Simulation summary

At the PBE+D3(BJ) level, Cl3 Hg2 P3 Zr2 (C2/m) shows a theoretical density of 5.756 g/cm³, an average distance from each atom to its closest neighbor of 2.572 Å, a unit cell dimension a of 17.75 Å, a lattice parameter b of 3.788 Å, a c of 6.765 Å and a conventional unit cell angle β of 96.71 deg.

At the rev-vdW-DF2 level, a (001)-oriented Ag surface (Fm-3m) (14.2 Å film) (remark: doubtful: it includes the strain energy of another functional's geometry) shows an E_surf of 1.0 J/m². When Ag (Fm-3m) is measured, the mean surface energy is 1.13 J/m² (solid-vapor).

According to SevenNet-l3i5 (machine-learned potential), the Cr_{Mo} defect in WMoTe4 (tungsten molybdenum telluride) (P-6m2) (1 in 4) (remark: doubtful: it includes the strain energy of another functional's geometry) has a ΔE_sub of 0.8 eV.

At the DFT-PBEsol level, CuFe2O4 (copper iron oxide) (I41/amd) shows a D(E) averaged from about 0.4 eV below to about 0.4 eV above E_F of 0.802 states/eV per atom, a degree of spin polarisation around E_F of -86.79 % and a largest local spin magnetic moment μ_spin of 1.326 μB.

At the DFT (LDA) level, a two-dimensional structure of PbSnI6 (lead tin iodide) (R3) (1 layer) shows a CBM depth below vacuum of 5.6 eV.

At the PET-MAD-S 1.6 (machine-learned potential) level, a neutral Se-on-Te antisite in Zn2SeTe (P-4m2) (32-atom cell, from the pure elements) shows a formation energy of -0.6 eV.

According to MACE-MPA-0 (machine-learned potential), GaAl4P5 (I-4m2) has a lowest Γ-point phonon frequency excluding acoustic modes (imaginary reported as negative) of 87.71 cm⁻¹.

According to GLLB-SC, BN (P-6m2) has an effective mass of electrons of 0.85 m0.

According to DFT-PBE, Hf5ZrN6 (hafnium zirconium nitride) (P-6m2) has a unit cell dimension a of 3.162 Å and a c of 16.38 Å.

According to PET-MAD-S 1.6 (machine-learned potential), V2Al5 intermetallic (P4/mbm) has a polycrystalline shear modulus in the Voigt-Reuss-Hill approximation of 73.89 GPa, a polycrystalline Young's modulus (Hill) of 184.4 GPa, an elastic stiffness constant C11 of 239.5 GPa, an elastic stiffness constant C12 of 75.22 GPa, an elastic stiffness constant C13 of 37.92 GPa and an elastic stiffness constant C33 of 316.9 GPa.

At the DFT (LDA) level, the (11-20) facet of InAlAs2 (indium aluminum arsenide) (P3m1) (6.2 Å film) shows a CBM depth below vacuum of 4.5 eV.

At the PBE+D3(BJ) level, the Si_{As} defect in Al1 As1 In1 P1 (P3m1) (1 in 9) (remark: doubtful: it includes the strain energy of another functional's geometry) shows a ΔE_sub of 1.4 eV.

At the rev-vdW-DF2 level, As4 Ga3 P2 Sb3 (Cm) shows an atomic volume of 24 A^3/atom.

According to SevenNet-l3i5 (machine-learned potential), the Si_{i}^× defect in c-Si (54-atom cell, from the pure elements) has a formation energy of 3.5 eV.

At the DFT-PBE level, the (001) facet of Mo2Fe intermetallic (Fmmm) (19.3 Å film) shows a magnetic moment per atom of 0.7 μ_B/atom.

According to PBE+D3(BJ), a two-dimensional structure of Mo1 S4 Se2 W2 (Cm) (1 layer) has a formation energy per atom of -0.8 eV per atom.

At the PBE0@PBE level, a (100)-oriented F1 Te1 Y1 surface (P4/nmm) (10.1 Å film) shows an IP of 5.1 eV.

According to DFT (r2SCAN), the (001) facet of WTiO4 (tungsten titanium oxide) (P21/c) (5.0 Å film) has a CBM depth below vacuum of 4.4 eV.

At the DFT (r2SCAN) level, ThCr2Si2-type BaRh2As2 shows an atomic volume of 21 A^3/atom.

According to r2SCAN+rVV10, a two-dimensional structure of S3 Se1 W2 (Pm) (1 layer) (remark: doubtful: it includes the strain energy of another functional's geometry) has a formation energy per atom of -0.8 eV per atom.

According to DFT-PBEsol, the Sn_{Ge}^× defect in Ge1 Si5 Sn2 (Amm2) (32-atom cell, from the pure elements) has a formation energy of 0.5 eV.

According to DFT (r2SCAN), a (001)-oriented B1 AgCl surface (14.0 Å film) (remark: doubtful: it includes the strain energy of another functional's geometry) has an E_surf of 0.2 J/m².

At the HSE06+D3(BJ) level, the As_{O} defect in Li8 O1 S3 (Pm-3m) (1 in 4) shows a calculated largest eigenvalue gap in the neighborhood of the Fermi level of 2.820 eV, a calculated HOMO-LUMO gap of 0.000 eV, a net spin magnetic moment per cell of 1 μB and a largest local spin magnetic moment μ_spin of 0.334 μB.

According to DFT-PBE, the (100) facet of BaHfTe3 (barium hafnium telluride) (Pnma) (12.0 Å film) has a CBM depth below vacuum of 4.4 eV.